{"compound": "cubic CrMnFeSb", "space_group": "F-43m, #216", "method": "DFT (r2SCAN)", "shear modulus [GPa]": 51.5, "Young's modulus [GPa]": 133, "Poisson's ratio": 0.29, "density [g/cm3]": 8.05, "bulk modulus (K) [GPa]": 104, "elastic anisotropy index Aᵁ": 2.9}
{"compound": "tetragonal La₂IrAu₃Al₄", "space_group": "P-4m2, #115", "method": "DFT (r2SCAN)", "mean atomic volume [Å³/atom]": 20}
{"compound": "monoclinic Ca₂Ni₂Ga", "space_group": "C2/c, #15", "method": "DFT (r2SCAN)", "reflectance at 450 nm [%]": 50, "reflectance at 550 nm [%]": 58, "reflectance at 633 nm [%]": 60, "reflectance at 650 nm [%]": 60}
{"compound": "orthorhombic Au₇Zn₂Ga₂", "space_group": "Imm2, #44", "method": "DFT (r2SCAN)", "principal EFG component Vzz at the Ga site [×10²¹ V/m²]": 4.96, "asymmetry parameter of the electric field gradient at Ga": 0.52, "magnitude of e²qQ/h at the Ga site [MHz]": 20.5, "highest nuclear quadrupole resonance frequency of gallium [MHz]": 10.7}
{"compound": "monoclinic Cu₂AuZnAl", "space_group": "P2₁/m, #11", "method": "DFT (r2SCAN)", "shortest Cu–Cu distance [Å]": 2.36, "minimum Cu–Al interatomic distance [Å]": 2.49, "minimum Au–Al interatomic distance [Å]": 2.55, "minimum Cu–Zn interatomic distance [Å]": 2.57}
{"compound": "tetragonal CoPdSb", "space_group": "P4/nmm, #129", "method": "DFT (r2SCAN)", "minimum Co–Sb interatomic distance [Å]": 2.49, "minimum Pd–Sb interatomic distance [Å]": 2.64}
{"compound": "hexagonal ScRhSn", "space_group": "P-62m, #189", "method": "DFT (r2SCAN)", "D(EF) with spin-orbit interaction [per eV per atom]": 0.54}
{"compound": "tetragonal SrPtAuAl₂", "space_group": "P4/nmm, #129", "method": "DFT (r2SCAN)", "mean atomic volume [Å³/atom]": 21}